Calculated properties

* Mg2SeS in R-3m, rhombohedral, (10-14) slab: DFT (r2SCAN) ionization energy 5.32 eV